Calculated properties

1. GaEt3 adsorbed on bare Ge(100), with buckled dimers (p(2×2)), coverage 0.78 per nm², reacted: split into GaC4H10 (on Ge) and C2H5 (on Ge), 1 Ga-C bond opened: r2SCAN+rVV10 (remark: this method missed its lab check; other products may be lower) adsorption energy of the reacted state relative to the gas-phase molecule (negative if exothermic) -2.49 eV
2. RuAl(110) (clean surface), surface Ru atom (bonded to 6 Al and 4 Ru, and to C of the adsorbate; 0.1 Å above the adsorbate-free surface's top heavy atom; one of 2 alike) beside intact adsorbed thiophene, surface concentration Γ = 1.00 nm⁻²: PBEsol ΔSCF on r2SCAN+rVV10 geometries (remark: its lab check passed, but had no case like this; its calibration, in a metal, may not carry over; at best metastable, as a reacted form is lower) Ru 3d5/2 core-level binding energy relative to EF (calibrated against one experimental peak) 278.82 eV
3. amorphous InGaZnO4 (cooled at 270 K/ps), Ga atom (neighbours O at 1.86, 1.91, 1.96 and 2.01 Å; H at 1.71 Å; nearest metal Ga at 3.01 Å; 1.71 Å from the defect) at an O vacancy holding one H (charge +1; as H on metal; the missing O was bonded to 2 In and 2 Ga; nearest metals Ga at 1.8 Å, In at 2.1 Å, Ga at 2.3 Å, In at 2.5 Å and In at 3.6 Å): r2SCAN (remark: such values missed their lab check; a learned potential made the glass) gallium-71 quadrupolar coupling C_Q 14.8 MHz, electric-field-gradient (EFG) asymmetry η 0.73
4. gas-phase reaction LaCl3(NHMe2) → LaCl3 + HNMe2: ωB97M-V//PBE0-D3(BJ) (remark: not checked against measurements) reaction enthalpy for bond cleavage at 298 K 135.4 kJ mol⁻¹, Gibbs energy change on reaction at 298 K and 1 bar 87 kJ mol⁻¹, Gibbs energy change on reaction at 500 K and 1 bar 52 kJ mol⁻¹, Gibbs energy change on reaction at 700 K and 1 bar 18 kJ mol⁻¹
5. P42/nmc tetragonal ZrO₂ containing 6.25% titanium on the metal sites, -2% biaxial strain relative to the polar phase's (111) plane, lowest-energy orientation for this phase, one Zr₃₀Ti₂O₆₄ SQS cell: LDA (remark: not checked against measurements) direction-averaged optical permittivity 5.63
6. a-SiO₂ (4.1 OH/nm²), MoCl5 adsorbed on a full inhibitor layer of CF3COOH (bound by CF3COOH + OH* → C2O2F3* + H2O; 3.4 per nm²), A = 1.45 nm² per cell: rev-vdW-DF2//r2SCAN+rVV10 (remark: not checked against measurements; one patch of a glass that a learned potential made; the slab has a lower form) molecular ΔE_ads (negative for binding) -0.48 eV
7. gaseous tetrakis(ethylmethylamido)zirconium (Zr(NEtMe)4), Zr atom (bonded to 4 N), isolated molecule: r2SCAN ΔSCF on r2SCAN+rVV10 geometries (remark: its lab check passed, but lacked some of these elements; less sure for a transition metal in a compound) Zr 3d5/2 core-level shift with respect to Zr bound to 4 Cl atoms in gaseous ZrCl₄ -4.20 eV, ΔBE_initial(Zr 3d5/2) vs. Zr bonded to 4 Cl in ZrCl₄(g) -3.67 eV, final-state component ΔE_final of the Zr 3d5/2 shift from Zr bonded to 4 Cl in ZrCl₄ gas -0.53 eV
8. gaseous GaMe(tBu), name: (tert-butyl)(methyl)gallium: CCSD(T)//ωB97X-D3(BJ) (remark: not checked against measurements) VIE 6.68 eV, first adiabatic ionization energy 5.78 eV, vertical EA 0.81 eV, adiabatic electron affinity 1.19 eV, anion vertical electron detachment energy (VEDE) 1.45 eV
9. the aqueous cleavage of the In-O bond of In(OH)2(H2O)-OIn(OH)2(H2O) (a cluster model of In2O3) by water (helped by NH3), 3 further explicit waters, etchant at 1 mol/L, hydrolysis: ωB97M-V/SMD//B3LYP-D4 (remark: this method missed its lab check; the metal has fewer neighbors than in many solids, so may react far more easily than its film; the metal may hold too few waters; ωB97M-V's barriers on metals are below measured ones; forms with a further bridge, which can be much lower, were left out) gas-phase electronic energy term in the Gibbs free energy barrier ΔG‡ at 25 °C 44.6 kJ mol⁻¹, continuum solvation contribution to ΔG‡ at 25 °C -4.4 kJ mol⁻¹, zero-point component ΔE_ZPE of the Gibbs activation energy at 25 °C -1.0 kJ mol⁻¹, thermal enthalpy part of the Gibbs energy barrier at 25 °C -0.3 kJ mol⁻¹, entropic contribution (−TΔS‡) to the Gibbs free energy of activation at 25 °C -1.1 kJ mol⁻¹
10. a-Si₃N₄ with 4.3 NH₂/nm² and 4.3 NH/nm², reaction Ru(tmm)(CO)3 → Ru(tmm)(CO)2* + CO (Ru(tmm)(CO)3 = tricarbonyl(trimethylenemethane)ruthenium) at a full inhibitor layer of CF3COOH (bound by CF3COOH + NH2* → C2O2F3* + NH3; 3.4 per nm²), less one molecule per cell,, A = 1.16 nm² per cell: r2SCAN+rVV10 (remark: not checked against measurements; an unconfirmed saddle; its edge-sharing tetrahedra may be unusually reactive; one patch of a glass that a learned potential made; the slab has a lower form) transition-state energy referenced to the reactants at infinite separation 1.11 eV, ETS − EIS, with the adsorbed state as initial state (IS) 1.89 eV, shift of the transition-state energy by the inhibitor, inhibited less uninhibited surface, each at its best site 0.19 eV
11. 3C-SiC (F-43m) with Bi on 6.25% of the C sites (3.0×10²¹ cm⁻³), periodic array of neutral dopants, at the undoped r2SCAN lattice, no spin-orbit coupling: LAK on r2SCAN geometries (remark: not checked against measurements; the valence band edge is ill-defined) calculated mean energy of the second-lowest impurity band in the gap (above the valence band edge) 0.51 eV, calculated bottom of the second-lowest impurity band in the gap (above the valence band edge) 0.12 eV, calculated top of the second-lowest impurity band in the gap (above the valence band edge) 0.92 eV, filling of the second-lowest impurity band in the gap 100 %, share on Bi of the second-lowest impurity band in the gap 31 %, share on Bi's neighbors of the second-lowest impurity band in the gap 16 %
12. hexagonal Ru (P6₃/mmc), exchange of a solute Ti atom with a neighboring Ru vacancy, jump distance 2.7 Å, fractional displacement (1, 1, 0): LAK + a wind-force scattering model (remark: the same calculation in r2SCAN missed its lab check; its sign is often wrong in transition metals) K (= Z*w·ρ, j ∥ jump direction, negative along the electron flow) 85 uOhm cm
13. slab model of the orthorhombic Pca21 HfO₂ (001) surface (free-standing, 6 cation layers), polar axis [001], (1×2) surface cell of 52 Å² with 2 × (OH⁻ adsorbed on the P+ surface, H⁺ on the P− surface) and 2 Dy_Hf + 1 V_O, dopants at the slab center: LDA on r2SCAN+rVV10 geometries (remark: not checked against measurements; the doped film is only metastable) solution energy (taking up bixbyite Dy2O3 and giving off monoclinic HfO2) -0.197 eV per Dy
14. ionizing electron–Zr(NH₂)₂ collision producing Zr(NH₂) + NH₂⁺ + 2e in the gas phase: CCSD(T)//ωB97X-D3(BJ) (remark: not checked against measurements; a ground state's spin is unsure) thermochemical threshold at 0 K 15.32 eV
15. polar orthorhombic (Pca21) Hf0.5Zr0.5O2 with Al on 3.12% of the cation sites and Ta on 3.12% of the cation sites, stress-free, one quasi-random Hf15Zr15AlTaO64 cell, single domain, axis 1 the long one and 3 along the polarization as counted from fluorite: r2SCAN+rVV10 (remark: not checked against measurements) stiffness tensor element c44 89 GPa, stiffness tensor element c55 89 GPa, stiffness tensor element c66 127 GPa
16. a-HfO₂ (6.7 OH/nm²), surface O atom (bonded to Hf, and to Mo of the adsorbate; accepting an H bond from O; level with the adsorbate-free surface's top heavy atom) beside reacted MoOCl4 (split into Cl3MoO (on O) and Cl (on Hf)), surface concentration Γ = 0.84 nm⁻²: PBEsol ΔSCF on r2SCAN+rVV10 geometries (remark: its lab check passed, but had no case like this; one small patch, and a learned potential made the glass; other products may be lower) O 1s BE (vs. E_vac of the adsorbate-free surface, one-point calibration to experiment) 535.50 eV, binding energy offset of the oxygen 1s photoemission peak from the substrate's own peak 0.99 eV
17. MoOCl₄ adsorbed on the (110) facet of tetragonal-phase MoSi₂ terminated by molybdenum and silicon: optB88-vdW//rev-vdW-DF2 (remark: the same calculation in rev-vdW-DF2 missed its lab check on binding energies) G_ads (harmonic), 10 Pa, 200 °C -3.54 eV, G_ads (harmonic), 10 Pa, 300 °C -3.26 eV, G_ads (harmonic), 10 Pa, 400 °C -2.99 eV
18. bare Pd(110) following chlorine adsorption, 4.7 × 10¹⁴ cm⁻² Cl added, removal of one surface atom as Pd(g), surface area of 0.86 nm² per cell: rev-vdW-DF2//r2SCAN+rVV10 (remark: not checked against measurements; an upper bound; its electronic state is in doubt; r2SCAN+rVV10's magnetism here may be an artefact) E_rem, lowest value among the sites found, any ligands sourced from the surface 4.35 eV
19. fluorinated monoclinic ZrO2(-111), with 18.0 F per nm², ligand transfer F* + GaCl3 → Cl* + GaFCl2, which hands Cl to a top Zr atom (originally bonded to 5 F and 3 O), 1.33 nm² cell: transition-state theory on r2SCAN+rVV10 (remark: this method missed its lab check on barriers; a higher saddle may lie on the way; a lower path may exist; other bonds change too; the barrier may be largely the molecule's release from another site; the products lie above the transition state; the starting site has a lower form; the surface is metastable, as it has a lower form) log10 of the rate per empty site in s⁻¹ for gas-phase reactant at 1 Torr crossing the barrier at 150 °C 3.3, log10 of the rate per empty site in s⁻¹ for gas-phase reactant at 1 Torr crossing the barrier at 250 °C 2.8, log10 of the rate per empty site in s⁻¹ for gas-phase reactant at 1 Torr crossing the barrier at 350 °C 2.4, log10 of the surface reaction rate constant in s⁻¹ at 150 °C, from the adsorbed state 4.3, log10 of the surface reaction rate constant in s⁻¹ at 250 °C, from the adsorbed state 5.8, log10 of the surface reaction rate constant in s⁻¹ at 350 °C, from the adsorbed state 6.9
20. layer-ordered B-substituted AlN (layered hexagonal, no buckling allowed, 8.33 cation% B in total, all in alternate basal planes), Al₄₄B₄N₄₈ supercell, zero stress: LDA (remark: not checked against measurements) energy difference from the wurtzite phase, E − E_wurtzite 236.8 meV per formula unit
21. Zn(C2H5)2 adsorbate on the bare Cu(100) surface, undissociated, 0.99 molecules/nm²: r2SCAN+rVV10 E_def(surface) 0.09 eV, E_def(adsorbate) 0.59 eV, interaction energy of the deformed adsorbate and surface -2.24 eV, adsorption energy contribution from nonlocal vdW correlation -0.56 eV
22. interstitial O in amorphous Ga-Zn-O with an Ga/Zn atomic ratio of 2/1, peroxo site (q = 0 geometry), O(1)–Ga 1.85/1.97 Å, O(2)–Zn 2.03 Å, O(2)–Ga 2.13 Å, EF = E_CBM, vs. ½O₂: DD-PBE0 (remark: a learned potential made the glass; not checked against measurements, and a related check on crystals missed; one site in one model) E_f (q = 0) 1.06 eV, E_f (q = -2) -2.95 eV
23. amorphous InGaZnO_x (In/Ga/Zn molar ratio 2/1/1), O atom (bonded to 1 In, 1 Ga and 1 Zn; 3.03 Å from the defect) at an O vacancy (charge +2; the missing O was bonded to 2 In and 1 Ga; nearest metals In at 2.2 Å, Ga at 2.9 Å, Zn at 3.2 Å, In at 3.4 Å and Ga at 3.8 Å): r2SCAN (remark: not checked against measurements; a learned potential made the glass; without the cell's charged background, about 0.2 eV higher per unit of positive charge; with the core hole its sign may differ) initial-state O 1s binding energy relative to the average for oxygen in the defect-free film -0.36 eV, O 1s binding energy shift in the initial-state approximation, relative to the same atom without the defect -0.26 eV
24. cubic diamond (C), W_C, neutral charge state, spin moment 2 μB, defect density 1×10²⁰ cm⁻³: HSE06 (partly with r2SCAN force constants) + T-matrix and Boltzmann transport (remark: the same calculation in r2SCAN missed its lab check; leaves out scattering by the defect's spin or reorientation; from a small supercell, whose images affect the defect strongly) average inverse relaxation time for phonon-defect scattering at 4 THz (force-constant change ΔK only) 0.61 ns⁻¹, average inverse relaxation time for phonon-defect scattering at 6 THz (force-constant change ΔK only) 3.5 ns⁻¹, average inverse relaxation time for phonon-defect scattering at 8 THz (force-constant change ΔK only) 14 ns⁻¹, average inverse relaxation time for phonon-defect scattering at 12 THz (force-constant change ΔK only) 310 ns⁻¹, average inverse relaxation time for phonon-defect scattering at 16 THz (force-constant change ΔK only) 190 ns⁻¹, average inverse relaxation time for phonon-defect scattering at 24 THz (force-constant change ΔK only) 120 ns⁻¹
25. the gas-phase dissociation SnCl2(thf) → SnCl(thf) + Cl, thf: tetrahydrofuran: r2SCAN-D4//ωB97X-D3(BJ) (remark: not checked against measurements) BDE at 0 K 4.16 eV
26. (0001)-oriented AlN with NH₂ (θ = 0.75) and NH₃ (θ = 0.25) on separate top Al atoms, after Cl-for-NH₂ substitution at an areal density of 3.0 × 10¹⁴ cm⁻², reaction NH2(surface) + HCl(g) → Cl(surface) + NH3(g), surface area of 1.00 nm² per cell: r2SCAN+rVV10 (remark: not checked against measurements; the polar slab has an unscreened field) ΔEr averaged over coverage from 0 to this value -1.01 eV, incremental reaction energy, averaged from 1.0 per nm² up to this coverage -0.94 eV
27. amorphous In-Ga-Zn oxide (In:Ga:Zn = 2:1:2), Zn atom (bonded to 4 O; 3.30 Å from the defect) at an O vacancy (charge 0; the missing O was bonded to 1 In and 2 Ga; nearest metals Ga at 1.6 Å, Ga at 1.6 Å, In at 2.7 Å, Ga at 3.2 Å and Zn at 3.3 Å): r2SCAN (remark: not checked against measurements; a learned potential made the glass; with the core hole its sign may differ) initial-state Zn 1s binding energy relative to the average for zinc in the defect-free film 0.62 eV, Zn 1s binding energy shift in the initial-state approximation, relative to the same atom without the defect 0.04 eV
28. gaseous Ga(NH3), name: amminegallium: CCSD(T)//ωB97X-D3(BJ) (remark: not checked against measurements) VIE 4.97 eV, first adiabatic ionization energy 4.97 eV, EA (adiabatic, anion made up of loosely associated fragments) 0.12 eV, vertical electron detachment energy of the weakly bound anionic fragment complex 0.43 eV
29. amorphous Ga-Zn oxide (Ga:Zn = 5:1), Ga atom (bonded to 5 O; 3.12 Å from the defect) at an O vacancy holding one H (charge +1; as H on metal; the missing O was bonded to 3 Ga; nearest metals Ga at 1.8 Å, Ga at 2.0 Å, Ga at 2.0 Å, Zn at 3.2 Å and Ga at 3.4 Å): r2SCAN (remark: such values missed their lab check; a learned potential made the glass; includes a lasting rearrangement of the glass) gallium-71 quadrupolar coupling C_Q 7.5 MHz, electric-field-gradient (EFG) asymmetry η 0.36
30. gas-phase reaction P(CF3)Cl2 → PCl2 + CF3: a collision-limit estimate on PBE0-D3(BJ) (remark: not checked against measurements) log10 of the upper limit to the high-pressure-limit rate constant (s⁻¹) at 200 °C -8.0, log10 of the upper limit to the high-pressure-limit rate constant (s⁻¹) at 300 °C -3.3, log10 of the upper limit to the high-pressure-limit rate constant (s⁻¹) at 400 °C 0.0
31. gas-phase reaction [MoI5]2 → 2 MoI5: ωB97M-V//PBE0-D3(BJ) (remark: not checked against measurements; spin-contaminated; a ground state's spin is unsure) heat of dissociation at 298 K 41.4 kJ mol⁻¹, Gibbs energy change on reaction at 298 K and 1 bar -18 kJ mol⁻¹, Gibbs energy change on reaction at 500 K and 1 bar -63 kJ mol⁻¹, Gibbs energy change on reaction at 700 K and 1 bar -109 kJ mol⁻¹
32. Pca21-phase HfO₂ in which Zr fills adjacent cation planes normal to a in turn, on 50% of the cation sites, polarization flipped uniformly in a stress-free Hf₁₆Zr₁₆O₆₄ cell, polar layers and nonpolar spacers trading roles: HSE06 on r2SCAN+rVV10 geometries (remark: not checked against measurements; may be too low, as this method's own top may lie elsewhere; another path to the same state is lower) transition-state energy for polarization switching, relative to the initial polar state 50.0 meV per formula unit